## NbCo9Al2 (space group P4/mmm)
r²SCAN results
⟨V_Bader⟩(Nb): 12.7 Å3
⟨V_Bader⟩(Co): 13.1 Å3
⟨V_Bader⟩(Al): 5.5 Å3

## BaCoCm2S5 (space group I4/mcm)
r²SCAN results
⟨V_Bader⟩(Ba): 25.6 Å3
⟨V_Bader⟩(Co): 12.4 Å3
mean Bader volume per curium atom: 18.8 Å3
⟨V_Bader⟩(S): 25.7 Å3

## C6H16N4O6 (space group P21/c)
r2SCAN+rVV10 results
⟨V_Bader⟩(C): 8.0 Å3
⟨V_Bader⟩(H): 5.0 Å3
⟨V_Bader⟩(O): 15.0 Å3
⟨V_Bader⟩(N): 7.7 Å3

## Mo2RhIr (space group Pmm2)
r²SCAN results
⟨V_Bader⟩(Mo): 13.0 Å3
⟨V_Bader⟩(Rh): 15.3 Å3
⟨V_Bader⟩(Ir): 17.2 Å3

## ScPd2Zn10 (space group Fmmm)
r²SCAN results
⟨V_Bader⟩(Sc): 12.7 Å3
⟨V_Bader⟩(Pd): 17.7 Å3
⟨V_Bader⟩(Zn): 14.9 Å3

## LaPd2Au3 (space group Imm2)
r²SCAN results
⟨V_Bader⟩(La): 19.6 Å3
⟨V_Bader⟩(Pd): 17.4 Å3
⟨V_Bader⟩(Au): 20.5 Å3

## Mg2In4Bi3 (space group P-1)
r2SCAN+rVV10 results
⟨V_Bader⟩(Mg): 8.3 Å3
⟨V_Bader⟩(In): 29.6 Å3
⟨V_Bader⟩(Bi): 38.4 Å3

## BaCrF5 (space group C2/c)
r2SCAN+U results
⟨V_Bader⟩(Ba): 25.1 Å3
⟨V_Bader⟩(Cr): 7.7 Å3
⟨V_Bader⟩(F): 16.5 Å3

## Zr6Pt2P (space group P-62m)
r²SCAN results
⟨V_Bader⟩(Zr): 16.4 Å3
⟨V_Bader⟩(Pt): 28.2 Å3
⟨V_Bader⟩(P): 23.4 Å3

## BaPt2Au (space group R-3m)
r²SCAN results
⟨V_Bader⟩(Ba): 28.5 Å3
⟨V_Bader⟩(Pt): 24.1 Å3
⟨V_Bader⟩(Au): 25.1 Å3

## Y2H2BrCl3 (space group P3m1)
r2SCAN+rVV10 results
⟨V_Bader⟩(Y): 13.4 Å3
⟨V_Bader⟩(H): 7.3 Å3
⟨V_Bader⟩(Br): 32.6 Å3
⟨V_Bader⟩(Cl): 28.9 Å3

## Cs5RbH6 (space group C2/m)
r2SCAN+rVV10 results
⟨V_Bader⟩(Cs): 42.1 Å3
⟨V_Bader⟩(Rb): 32.4 Å3
⟨V_Bader⟩(H): 19.9 Å3

## C30H22Cl4CuN8O4 (space group P-1)
r2SCAN+rVV10 results
⟨V_Bader⟩(Cu): 9.3 Å3
⟨V_Bader⟩(C): 8.8 Å3
⟨V_Bader⟩(O): 15.3 Å3
⟨V_Bader⟩(N): 13.3 Å3
⟨V_Bader⟩(H): 6.3 Å3
⟨V_Bader⟩(Cl): 31.1 Å3

## AgAu6Zn5 (space group Cmmm)
r²SCAN results
⟨V_Bader⟩(Ag): 15.4 Å3
⟨V_Bader⟩(Au): 19.9 Å3
⟨V_Bader⟩(Zn): 11.4 Å3

## RbKCoO3 (space group P21/m)
r2SCAN+U results
⟨V_Bader⟩(Rb): 23.0 Å3
⟨V_Bader⟩(K): 18.4 Å3
⟨V_Bader⟩(Co): 8.1 Å3
⟨V_Bader⟩(O): 15.0 Å3

## Mg3Pt2Hg (space group P4/mmm)
r²SCAN results
⟨V_Bader⟩(Mg): 5.6 Å3
⟨V_Bader⟩(Pt): 28.0 Å3
⟨V_Bader⟩(Hg): 29.9 Å3